[r2SCAN] monoclinic Al₃SiCP₂N (Pm), ordered, space group Pm, 62% unlike pairs: average volume per atom = 14.6 Å3/atom